DFT results

Crystal & Space group & System & Functional & Remark & Result \\
\hline
diamond cubic Si & Fd-3m & Au on Si's site next to interstitial H, charge -2, atom: Au with 1 H at 1.62 Å and 4 Si at 2.37 to 2.40 Å, part of the defect & PBEsol ΔSCF on r2SCAN geometries & such values missed their lab check, which had only other elements; the reference defect: the ground state's spin is unsure; one k-point can split like atoms by about 0.3 eV; the frozen core may make Au's shifts too large; less sure, as charge may have moved towards the hole & Au 4f core-level shift with respect to Au_Si in the -1 charge state 0.07 eV \\
baddeleyite-type hafnium(IV) oxide & - & Au(Hf), charge -1, atom: Au with 4 O at 1.96 to 2.03 Å, part of the defect & PBEsol ΔSCF on r2SCAN geometries & such values missed their lab check, which had only other elements; the frozen core may make Au's shifts too large; less sure, as charge may have moved towards the hole & Au 4f core-level shift with respect to Au_Hf in the -3 charge state 2.52 eV \\
β-trisilicon tetranitride & - & Au(Si), charge -1, atom: Au with 4 N at 1.97 to 2.22 Å, part of the defect & PBEsol ΔSCF on r2SCAN geometries & such values missed their lab check, which had only other elements; the ground state's spin is unsure; the frozen core may make Au's shifts too large; less sure, as charge may have moved towards the hole & Au 4f core-level shift with respect to Au_Si in the -3 charge state 2.37 eV \\